When an O atom (bonded to 1 In and 2 Ga; 3.13 Å from the defect) at an O vacancy holding one H (charge +1; as H on metal; the missing O was bonded to 2 In and 1 Ga; nearest metals Ga at 1.9 Å, In at 2.1 Å, In at 2.4 Å, Ga at 3.0 Å and In at 3.1 Å) in amorphous In-Ga-O with In:Ga = 2:1 is calculated with r2SCAN (remark: not checked against measurements; a learned potential made the glass; without the cell's charged background, about 0.2 eV higher per unit of positive charge; with the core hole its sign may differ), the O 1s binding energy shift without final-state effects, relative to the O average in the defect-free film is 0.69 eV and the ΔEB(O 1s, initial state) with respect to the same site in the defect-free cell is 0.04 eV.
When an O atom (bonded to 3 Ga; 2.62 Å from the defect) at an O vacancy holding one H (charge -1; as H on metal; the missing O was bonded to 2 Ga and 1 Zn; nearest metals Zn at 1.8 Å, Ga at 1.8 Å, Ga at 2.4 Å, Ga at 3.0 Å and Ga at 3.2 Å) in amorphous Ga-Zn-O with Ga:Zn = 2:1 is calculated with r2SCAN (remark: not checked against measurements; a learned potential made the glass; it may ionize in a larger cell; metals trap two of the electrons; without the cell's charged background, about 0.2 eV higher per unit of positive charge; with the core hole its sign may differ), the O 1s binding energy shift without final-state effects, relative to the O average in the defect-free film is 0.32 eV and the ΔEB(O 1s, initial state) with respect to the same site in the defect-free cell is -0.03 eV.
When an O atom (bonded to 2 In and 1 Zn; to 3 In and 1 Zn without the defect; 2.18 Å from the defect) at an O vacancy holding one H (charge +1; as H on metal; the missing O was bonded to 2 In and 2 Zn; nearest metals Zn at 1.9 Å, Zn at 1.9 Å, In at 2.1 Å, In at 2.5 Å and Zn at 3.7 Å) in amorphous phase of In-Ga-Zn-O with 3:1:1 cation stoichiometry is calculated with r2SCAN (remark: not checked against measurements; a learned potential made the glass; without the cell's charged background, about 0.2 eV higher per unit of positive charge; with the core hole its sign may differ), the O 1s binding energy shift without final-state effects, relative to the O average in the defect-free film is -0.18 eV and the ΔEB(O 1s, initial state) with respect to the same site in the defect-free cell is 0.03 eV.
We ran r2SCAN on an O atom (bonded to 1 Ga and 3 Zn; 3.14 Å from the defect) at an O vacancy holding two H (charge 0; as two H on metals; the missing O was bonded to 4 Zn; nearest metals Zn at 1.8 Å, Zn at 2.1 Å, Zn at 2.4 Å, Zn at 2.8 Å and Ga at 3.4 Å) in amorphous phase of In-Ga-Zn-O with 1:3:6 cation stoichiometry (remark: not checked against measurements; a learned potential made the glass; with the core hole its sign may differ) and found that its O 1s binding energy shift without final-state effects, relative to the O average in the defect-free film is 0.46 eV and its ΔEB(O 1s, initial state) with respect to the same site in the defect-free cell is 0.09 eV.